First-principles data

BaPbTe₂ in R-3m, (10-17) face by r²SCAN+rVV10 => surface energy σ 0.40 J m⁻²
Ni₂In₃ in P-3m1, (0001) face, spin-paired calculation by DFT-r2SCAN => surface energy σ 1.21 J m⁻²